RPBE//rev-vdW-DF2 run on CHCCHCHCC* → CCCHCHCC* + H* on Mo(110) finished: activation energy from the adsorbed reactant = 1.26 eV
optB88-vdW//rev-vdW-DF2 run on the reaction NH2* → NH* + H* on Si-terminated IrSi(011) (axes b < a < c) (remark: the same calculation in rev-vdW-DF2 missed its lab check) finished: activation energy from the adsorbed reactant = 1.72 eV
rev-vdW-DF2 run on dissociation of adsorbed Ta(CO)₄ to adsorbed Ta(CO)₃ and CO on N-terminated ε-TaN(101̄1) (remark: this method missed its lab check) finished: activation energy from the adsorbed reactant = 0.35 eV
RPBE//rev-vdW-DF2 run on decomposition of adsorbed CH₃C(C)(CH₃)NH₂ to adsorbed CH₃C(C)CH₃ and adsorbed NH₂ on the Ir(111) surface finished: activation energy from the adsorbed reactant = 0.89 eV
rev-vdW-DF2 run on surface reaction cyclo[CCCH(O)CHCHCH](a) → CHCHCHCCCHO(a) on the Ru(101̄1) facet (remark: this method missed its lab check) finished: activation energy from the adsorbed reactant = 0.72 eV
r2SCAN+rVV10//rev-vdW-DF2 run on reaction Rh(EtCp)* → Rh* + (EtCp)* on Rh(211) (remark: the same calculation in rev-vdW-DF2 missed its lab check; an earlier saddle may be higher; the slab's lower magnetic state isn't used) finished: activation energy from the adsorbed reactant = 0.62 eV
optB88-vdW//rev-vdW-DF2 run on cyclo[CH(SiI₂)CHCHCHCH]* dissociation to (Cp)* and SiI₂* over the Si-terminated hexagonal MoSi₂(101̄1) surface (remark: the same calculation in rev-vdW-DF2 missed its lab check; the surface itself rearranges) finished: activation energy from the adsorbed reactant = 0.82 eV
rev-vdW-DF2 run on the reaction Al(CH3)ClI* → Al(CH3)Cl* + I* on Al-terminated γ-TiAl(110) (remark: this method missed its lab check) finished: activation energy from the adsorbed reactant = 0.02 eV, transition-state energy referenced to the vapor-phase reactant = -1.80 eV
optB88-vdW//rev-vdW-DF2 run on surface reaction SiH₃SiH(a) → SiH₃(a) + SiH(a) over Si-terminated PtSi(011) (axes b < a < c) (remark: the same calculation in rev-vdW-DF2 missed its lab check) finished: activation energy from the adsorbed reactant = 0.50 eV
RPBE//rev-vdW-DF2 run on CHNH(ads) → CH(ads) + NH(ads) on Mo₃Si(110) with Si termination finished: activation energy from the adsorbed reactant = 0.96 eV
RPBE//rev-vdW-DF2 run on the reaction Si2* → 2 Si* on Al-terminated Al3Ta(110) finished: activation energy from the adsorbed reactant = 0.74 eV
optB88-vdW//rev-vdW-DF2 run on reaction iPr-amd* → CH3CH(CH3)NC(CH3)NC(CH3)CH3* + H* on Ni-terminated δ-Ni2Si(100) (axes b < a < c), iPr-amd: N,N'-diisopropylacetamidinate (remark: the same calculation in rev-vdW-DF2 missed its lab check) finished: activation energy from the adsorbed reactant = 1.12 eV
rev-vdW-DF2 run on WBr₄(ads) → WBr₃(ads) + Br(ads) on Si-terminated tetragonal WSi₂(112) (remark: this method missed its lab check; the surface itself rearranges; the saddle has no imaginary mode on a rigid slab; the saddle is mainly another motion than the bond's breaking; further bonds break past the saddle) finished: activation energy from the adsorbed reactant = 0.04 eV
RPBE//rev-vdW-DF2 run on breakdown of CHCHCHC already adsorbed on Al/Rh-terminated RhAl(110) into C₂H₂* and CHC* (remark: a much lower path may exist) finished: activation energy from the adsorbed reactant = 1.56 eV
optB88-vdW//rev-vdW-DF2 run on the reaction SiCl4* → SiCl3* + Cl* on Ni/Si-terminated NiSi(010) (axes b < a < c) (remark: the same calculation in rev-vdW-DF2 missed its lab check) finished: activation energy from the adsorbed reactant = 0.51 eV, transition-state energy referenced to the vapor-phase reactant = 0.00 eV
optB88-vdW//rev-vdW-DF2 run on reaction Cu(P(CH3)3)(Cp)* → Cu(Cp)* + P(CH3)3* on Al-terminated θ-CuAl2(001) (remark: the same calculation in rev-vdW-DF2 missed its lab check) finished: activation energy from the adsorbed reactant = 0.36 eV, transition-state energy referenced to the vapor-phase reactant = -1.58 eV
optB88-vdW//rev-vdW-DF2 run on surface reaction Al(N(CH₃)₂)2Cl(ads) → Al(N(CH₃)₂)Cl(ads) + N(CH₃)₂(ads) on IrAl(110) with mixed Al/Ir termination (remark: the same calculation in rev-vdW-DF2 missed its lab check) finished: activation energy from the adsorbed reactant = 0.88 eV, transition-state energy referenced to the vapor-phase reactant = -2.26 eV
r2SCAN+rVV10//rev-vdW-DF2 run on the reaction NO* → N* + O* on Si-terminated C54-TiSi2(111) (remark: the same calculation in rev-vdW-DF2 missed its lab check) finished: activation energy from the adsorbed reactant = 0.10 eV
RPBE//rev-vdW-DF2 run on HCl* → Cl* + H* on Si-terminated TaSi₂(101̄2) finished: activation energy from the adsorbed reactant = 0.18 eV, transition-state energy referenced to the vapor-phase reactant = 0.19 eV
RPBE//rev-vdW-DF2 run on H loss from adsorbed MoO(NH₂)Cl₂ to give MoO(NH)Cl₂* and H* on β-Mo₂N(001) with Mo/N termination finished: activation energy from the adsorbed reactant = 1.44 eV
optB88-vdW//rev-vdW-DF2 run on CH₃NHCHCH* → CH₃NCHCH* + H* on Co/Si-terminated CoSi(100) (remark: the same calculation in rev-vdW-DF2 missed its lab check) finished: activation energy from the adsorbed reactant = 0.80 eV
optB88-vdW//rev-vdW-DF2 run on Ti(NH₃)Br* → Ti(NH₃)* + Br* on N/Ti-terminated TiN(100) (remark: the same calculation in rev-vdW-DF2 missed its lab check; the top lies below the separated reactants or products) finished: activation energy from the adsorbed reactant = 0.79 eV
optB88-vdW//rev-vdW-DF2 run on SiCl₃CH₃* → CH₃* + SiCl₃* on the Si-terminated TiSi(210) surface (b < c < a) (remark: the same calculation in rev-vdW-DF2 missed its lab check; a lower path, on which other bonds change too, may exist) finished: activation energy from the adsorbed reactant = 2.05 eV, transition-state energy referenced to the vapor-phase reactant = 1.33 eV
r2SCAN+rVV10//rev-vdW-DF2 run on CH₃C(O)O* → CH₂C(O)O* + H* on Cu(111) (remark: the same calculation in rev-vdW-DF2 missed its lab check) finished: activation energy from the adsorbed reactant = 1.76 eV